Formula & System & Functional & Breaking tungsten–fluorine bond distance [Å] & Breaking-bond W-F MBO & d(W–Si) of the forming bond [Å] & Mayer bond order of the forming W-Si bond & d(Si–F) of the forming bond [Å] & Mayer bond order of the forming Si-F bond \\
\hline
transition state for the insertion reaction WOF4 + SiF2 → WO(SiF3)F3 in the gas phase & on the singlet surface & ωB97X-D3(BJ) & 1.99 & 0.62 & 2.76 & 0.50 & 2.11 & 0.33 \\